Simulation summary

compound, symmetry, system, method, electron affinity [eV]
AlZnPS (11-20) surface, R3m, 13.4 Å film, mTASK, 3.06
ordered Mg0.25Cd0.25Zn0.5Te (11-20) surface, R3m, 11.0 Å film, HSE, 3.33